{"formula": "Ga2SiTe", "sg": "I-42d, no. 122", "xc": "r2SCANh", "formation energy [eV/atom]": -0.2}
{"formula": "Mo7Tc", "sg": "Im-3m, no. 229", "xc": "r2SCAN meta-GGA", "formation energy [eV/atom]": 0.0}
{"formula": "InGa4Sb5", "sg": "Imm2, no. 44", "xc": "r2SCAN+rVV10", "formation energy [eV/atom]": -0.2}
{"formula": "SrTaN2", "sg": "R-3m, no. 166", "xc": "r2SCAN meta-GGA", "formation energy [eV/atom]": -1.2}
{"formula": "CaAlSiH", "sg": "P3m1, no. 156", "xc": "r2SCAN meta-GGA", "formation energy [eV/atom]": -0.5}
{"formula": "Ag2InAlO4", "sg": "P-3m1, no. 164", "xc": "HSE06 hybrid DFT", "formation energy [eV/atom]": -1.5}
{"formula": "ZrNb2N2", "sg": "R-3m, no. 166", "xc": "r2SCAN meta-GGA", "formation energy [eV/atom]": -1.3}
{"formula": "Fe11Co5", "sg": "P4/mmm, no. 123", "xc": "r2SCAN meta-GGA", "formation energy [eV/atom]": -0.2}
{"formula": "NaFe4As12", "sg": "Im-3, no. 204", "xc": "r2SCAN meta-GGA", "formation energy [eV/atom]": -0.2}
{"formula": "Cd2Ge2As3P", "sg": "C2, no. 5", "xc": "r2SCAN+rVV10", "formation energy [eV/atom]": -0.1}
{"formula": "U2Co2Al", "sg": "P4/mbm, no. 127", "xc": "r2SCAN meta-GGA", "formation energy [eV/atom]": -0.1}
{"formula": "RhTi3S6", "sg": "R-3, no. 148", "xc": "r2SCAN meta-GGA", "formation energy [eV/atom]": -1.4}
{"formula": "stannite Cu2CdSiTe4", "sg": "I-42m", "xc": "HSE06+D3", "formation energy [eV/atom]": -0.2}
{"formula": "BaSi6ON8", "sg": "Imm2", "xc": "HSE06 hybrid DFT", "formation energy [eV/atom]": -1.4}
{"formula": "HfZrIr2", "sg": "Pm, no. 6", "case": "NSP calculation", "xc": "r2SCAN meta-GGA", "formation energy [eV/atom]": -1.0}
{"formula": "V3Al2B2", "sg": "Cmmm", "xc": "r2SCAN meta-GGA", "formation energy [eV/atom]": -0.5}